Computed values

crystal	space group	system	functional	result
HfO2	Pca21	La on Hf's site next to N on O's site, charge +1, at a 3-fold site of O, C1 symmetry	HSE06 at r2SCAN's lattice	nitrogen–oxygen bond distance in the defect center 1.372 Å
anatase TiO2	I41/amd	Al on Ti's site next to N on O's site, charge +1, C1 but nearly Cs symmetry	r²SCAN	nitrogen–oxygen bond distance in the defect center 1.339 Å; average distance between the defect Al atom and 2 neighboring O atoms 1.778 Å; total spin magnetic moment 1 Bohr magnetons